DFT results

Crystal & Symmetry & System & Method & Remark & Result \\
\hline
Au & Fm-3m & Ar on Au's site at the 1/2⟨110⟩ 60° dislocation, Burgers vector 1/2⟨110⟩, line along ⟨110⟩, glide plane (111), one defect per 8.7 Å of line & DFT-PBEsol & the same calculation in r2SCAN missed its lab check in other metals & binding energy to the dislocation (positive = attractive) 0.53 eV \\
Si & Fd-3m & interstitial Ag at the 90° Shockley partial, Burgers vector 1/6⟨112⟩, line along ⟨110⟩, glide plane (111), core structure: glide set, with the double-period reconstruction, one defect per 15.4 Å of line & HSE06 on r2SCAN geometries & the same calculation in r2SCAN missed its lab check & defect–dislocation interaction energy at defect charge q = +1, with attraction counted as positive 1.00 eV \\
GaAs & F-43m & Ge on As's site at the Ga core of the perfect 60° dislocation, Burgers vector 1/2⟨110⟩, line along ⟨110⟩, glide plane (111), core structure: glide set, with a 5/7 ring and a single period, one defect per 16.0 Å of line & HSE06 on r2SCAN geometries & the same calculation in r2SCAN missed its lab check in Si; includes the potential of a charged line, which depends on the cell & defect–dislocation interaction energy at defect charge q = -1, with attraction counted as positive 0.53 eV \\
Ta & Im$\bar{3}$m, no. 229 & substitutional Al on the Ta site at the 1/2⟨111⟩ edge dislocation, b = 1/2⟨111⟩, line direction ⟨112⟩, slip plane (110), defect spacing of 8.0 Å along the line & r2SCAN on PBEsol geometries & this method missed its lab check & binding energy to the dislocation (positive = attractive) 0.47 eV \\
Nb & Im$\bar{3}$m, no. 229 & substitutional Os on the Nb site at the 1/2⟨111⟩ edge dislocation, b = 1/2⟨111⟩, line direction ⟨112⟩, slip plane (110), defect spacing of 8.0 Å along the line & RPBE on PBEsol geometries & the same calculation in r2SCAN missed its lab check in other metals; only the best place tried, as it's hardly bound or is repelled & binding energy to the dislocation (positive = attractive) 0.00 eV \\
InP & F$\bar{4}$3m, no. 216 & substitutional In on the P site at the In-core 30° Shockley partial, Burgers vector 1/6⟨112⟩, line along ⟨110⟩, glide plane (111), core structure: glide set, with its core atoms paired along the line, one defect per 16.7 Å of line & DFT-r2SCAN & this method missed its lab check in Si & defect–dislocation interaction energy at defect charge q = 0, with attraction counted as positive 1.19 eV \\
C & Fd$\bar{3}$m, no. 227 & substitutional N on the C site at the Lomer dislocation core, Burgers vector 1/2⟨110⟩, line along ⟨110⟩, glide plane (001), core structure: 5/7 ring, one defect per 10.1 Å of line & DFT-r2SCAN & this method missed its lab check in Si; may be much too strong, as the cell's other dislocations add to the shear; the crystal between the cell's cores is strongly sheared & defect–dislocation binding energy at midgap E$_{F}$, q = 0 at the core and q = +1 in the bulk, positive for attraction 1.96 eV; defect–dislocation interaction energy at defect charge q = +1, with attraction counted as positive 0.89 eV; defect–dislocation interaction energy at defect charge q = 0, with attraction counted as positive 2.57 eV; defect–dislocation interaction energy at defect charge q = -1, with attraction counted as positive 3.66 eV \\
BAs & F$\bar{4}$3m, no. 216 & Fe substituting for B at the As core of a 30° Shockley partial, Burgers vector 1/6⟨112⟩, line along ⟨110⟩, glide plane (111), core structure: glide set, with its core atoms paired along the line, one defect per 13.5 Å of line & DFT-r2SCAN & this method missed its lab check in Si; the core shifts or is rebuilt, so it depends on the defects' spacing; includes the potential of a charged line, which depends on the cell & defect–dislocation interaction energy at defect charge q = -1, with attraction counted as positive 1.60 eV; defect–dislocation interaction energy at defect charge q = -2, with attraction counted as positive 2.36 eV \\
Ag & Fm-3m & In on Ag's site at the 1/2⟨110⟩ edge dislocation, Burgers vector 1/2⟨110⟩, line along ⟨112⟩, glide plane (111), one defect per 9.9 Å of line & DFT-PBEsol & the same calculation in r2SCAN missed its lab check & binding energy to the dislocation (positive = attractive) 0.11 eV \\
SiC & F$\bar{4}$3m, no. 216 & Al substituting for Si at the Si-core Lomer edge dislocation, Burgers vector 1/2⟨110⟩, line along ⟨110⟩, glide plane (001), core structure: 5/7 ring, one defect per 12.3 Å of line & DFT-r2SCAN & this method missed its lab check in Si; the crystal between the cell's cores is strongly sheared & dislocation binding energy for a Fermi level 0.34 eV above the valence band maximum, positive if attractive 0.69 eV; dislocation binding energy for a Fermi level 1.66 eV above the valence band maximum, positive if attractive 0.69 eV \\
AlSb & F$\bar{4}$3m, no. 216 & C_Sb at the Sb core of the 30° Shockley partial dislocation, Burgers vector 1/6⟨112⟩, line along ⟨110⟩, glide plane (111), core structure: glide set, with its core atoms paired along the line, one defect per 17.5 Å of line & DFT-r2SCAN & this method missed its lab check in Si; includes the potential of a charged line, which depends on the cell & dislocation binding energy for a Fermi level 0.14 eV above the valence band maximum, positive if attractive 0.73 eV; dislocation binding energy for a Fermi level 0.78 eV above the valence band maximum, positive if attractive 0.73 eV \\
Ge & Fd-3m & Ag on Ge's site at the 90° Shockley partial, Burgers vector 1/6⟨112⟩, line along ⟨110⟩, glide plane (111), core structure: glide set, with the double-period reconstruction, one defect per 16.1 Å of line & HSE06 on r2SCAN geometries & the same calculation in r2SCAN missed its lab check in Si; an electronic state is unsure & defect–dislocation interaction energy at defect charge q = -1, with attraction counted as positive 1.44 eV \\
AlAs & F$\bar{4}$3m, no. 216 & Be_Al at the As core of the perfect 60° dislocation, Burgers vector 1/2⟨110⟩, line along ⟨110⟩, glide plane (111), core structure: glide set, with a 5/7 ring and a single period, one defect per 16.1 Å of line & HSE06 on r2SCAN geometries & the same calculation in r2SCAN missed its lab check in Si; includes the potential of a charged line, which depends on the cell & defect–dislocation binding energy at midgap E$_{F}$, q = +1 at the core and q = -1 in the bulk, positive for attraction 0.26 eV; defect–dislocation interaction energy at defect charge q = -1, with attraction counted as positive 0.03 eV \\
AlN & P6$_{3}$mc, no. 186 & N interstitial at an a-type TED, Burgers vector 1/3⟨11-20⟩, line along [0001], glide plane (1-100), core structure: 4 ring, one defect per 10.0 Å of line & HSE06 on r2SCAN geometries & the same calculation in r2SCAN missed its lab check in Si; may include the metastable core's own relaxation & defect–dislocation interaction energy at defect charge q = -1, with attraction counted as positive 5.33 eV; defect–dislocation interaction energy at defect charge q = +1, with attraction counted as positive 3.96 eV; defect–dislocation interaction energy at defect charge q = 0, with attraction counted as positive 4.58 eV \\
AlP & F-43m & interstitial F at the P core of the 30° Shockley partial, Burgers vector 1/6⟨112⟩, line along ⟨110⟩, glide plane (111), core structure: glide set, with its core atoms paired along the line, one defect per 15.5 Å of line & HSE06 on r2SCAN geometries & the same calculation in r2SCAN missed its lab check in Si; includes the potential of a charged line, which depends on the cell & dislocation binding energy for a Fermi level 1.08 eV above the valence band maximum, positive if attractive 1.34 eV; dislocation binding energy for a Fermi level 1.72 eV above the valence band maximum, positive if attractive 1.34 eV \\
GaN & P63mc & Mg on Ga's site at the threading edge (a-type) dislocation, Burgers vector 1/3⟨11-20⟩, line along [0001], glide plane (1-100), core structure: 8 ring, one defect per 10.4 Å of line & DFT-r2SCAN & this method missed its lab check in Si; the clean core has a lower form, which was corrected for & defect–dislocation interaction energy at defect charge q = -1, with attraction counted as positive 1.09 eV; defect–dislocation interaction energy at defect charge q = 0, with attraction counted as positive 1.60 eV \\
Rh & Fm$\bar{3}$m, no. 225 & substitutional Sb on the Rh site at the 1/2⟨110⟩ edge dislocation, b = 1/2⟨110⟩, line direction ⟨112⟩, slip plane (111), defect spacing of 9.3 Å along the line & DFT-PBEsol & the same calculation in r2SCAN missed its lab check in other metals & binding energy to the dislocation (positive = attractive) 0.68 eV \\
GaSb & F$\bar{4}$3m, no. 216 & Ge_Sb at the Sb core of the 90° Shockley partial dislocation, Burgers vector 1/6⟨112⟩, line along ⟨110⟩, glide plane (111), core structure: glide set, with the double-period reconstruction, one defect per 17.3 Å of line & dielectric-dependent r2SCAN hybrid on r2SCAN geometries & the same calculation in r2SCAN missed its lab check in Si; includes the potential of a charged line, which depends on the cell; an electronic state is unsure & defect–dislocation interaction energy at defect charge q = -1, with attraction counted as positive 0.44 eV \\
Zr & P6$_{3}$/mmc, no. 194 & Fe_Zr at the prismatic ⟨a⟩ edge dislocation, slip vector 1/3⟨11-20⟩, slip plane (1$\bar{1}$00), dislocation line parallel to [0001], linear defect density 1 per 10.2 Å & r2SCAN on PBEsol geometries & this method missed its lab check in other metals & binding energy to the dislocation (positive = attractive) 0.82 eV \\
BN & F$\bar{4}$3m, no. 216 & undissociated screw dislocation with interstitial H at its core,, b = 1/2⟨110⟩, ξ ∥ ⟨110⟩, lowest-energy core among those found, 10.2 Å of line per defect & dielectric-dependent r2SCAN hybrid on r2SCAN geometries & the same calculation in r2SCAN missed its lab check in Si & defect–dislocation interaction energy at defect charge q = +1, with attraction counted as positive 2.92 eV \\
ZnSe & F$\bar{4}$3m, no. 216 & In substituting for Zn at the Se core of a 30° Shockley partial, Burgers vector 1/6⟨112⟩ on the (111) glide plane, line ∥ ⟨110⟩, lowest core energy found, defect spacing 16.0 Å along the line & DFT-r2SCAN & this method missed its lab check in Si; includes the potential of a charged line, which depends on the cell & dislocation binding energy for a Fermi level 0.59 eV above the valence band maximum, positive if attractive 0.86 eV; dislocation binding energy for a Fermi level 1.77 eV above the valence band maximum, positive if attractive 0.86 eV \\
ZnS & F-43m & Li on Zn's site at the Zn core of the 30° Shockley partial, Burgers vector 1/6⟨112⟩, line along ⟨110⟩, glide plane (111), core structure: glide set, unreconstructed, one defect per 15.2 Å of line & dielectric-dependent r2SCAN hybrid on r2SCAN geometries & the same calculation in r2SCAN missed its lab check in Si; includes the potential of a charged line, which depends on the cell & defect–dislocation interaction energy at defect charge q = -1, with attraction counted as positive 0.94 eV \\
ZnTe & F$\bar{4}$3m, no. 216 & S replacing Te at a full screw dislocation, b = 1/2⟨110⟩, ξ ∥ ⟨110⟩, lowest-energy core among those found, 17.3 Å of line per defect & DFT-r2SCAN & this method missed its lab check in Si & dislocation binding energy for a Fermi level 0.12 eV above the valence band maximum, positive if attractive 0.28 eV; dislocation binding energy for a Fermi level 1.45 eV above the valence band maximum, positive if attractive 0.28 eV \\
ZnO & P63mc & Cd on Zn's site at the threading mixed (a+c) dislocation, Burgers vector 1/3⟨11-23⟩, line along [0001], glide plane (1-100), lowest core structure found, one defect per 10.4 Å of line & DFT-r2SCAN & this method missed its lab check in Si; may not be converged with the cell's size & defect–dislocation interaction energy at defect charge q = 0, with attraction counted as positive 0.57 eV \\